crystal	system	theory	remark	result
thermal ALD of Co on Co(0001) from Co(iPr-amd)2, then Al(CH3)3	doses: 10 Pa for 2 s then 100 Pa for 10 s, with 5 s purges, iPr-amd: N,N'-diisopropylacetamidinate	a mean-field microkinetic model on RPBE//rev-vdW-DF2 (worse than guessing on published processes)	this model missed its lab check; the precursor already loosens a ligand as it lands; the model has no sink for the precursor's carbon, so any that stays limits growth; the precursor may be bound too weakly, as this method favours another spin; saturation is unsure, as dense layers rebuild the surface; no growth of Co, with solid C favoured; that may be false, as this functional puts deposition too far uphill	net growth per cycle (GPC) of Co at 100 °C 0.00 atoms/nm²; net growth per cycle (GPC) of Co at 200 °C 0.00 atoms/nm²
Co(iPr-AMD)2/SiH₄/H₂ thermal ALD of CoSi₂ on Si-terminated CoSi₂(111)	doses: 10 Pa for 2 s then 100 Pa for 10 s then 100 Pa for 10 s, with 5 s purges, iPr-amd: N,N'-diisopropylacetamidinate	a mean-field microkinetic model on rev-vdW-DF2 (worse than guessing on published processes)	this model missed its lab check; growth from the precursor alone may be false; the precursor already loosens a ligand as it lands; the model has no sink for the precursor's carbon, so any that stays limits growth; saturation is unsure, as dense layers rebuild the surface; unlimited, CVD-like growth from an endless supply of gas, with solid C favoured; not yet steady	net growth per cycle (GPC) of Co at 300 °C 1.5 atoms/nm²; net growth per cycle (GPC) of Si at 300 °C 2.9 atoms/nm²